First-principles data

Compound	Space group	Case	Theory	Density of states within about 0.4 eV of the Fermi energy [states/eV per atom]
tetragonal gold nickel telluride (AuNi₅Te₈)	I4̄m2	neutral tellurium vacancy defect (next to 1 Au and 3 Ni), 28 atoms per supercell	GGA-PBEsol	0.594
trigonal Mg₃Y₃Ir₂Al intermetallic	P31m	cobalt replacing iridium, site fraction 1/6	r2SCAN+rVV10	0.613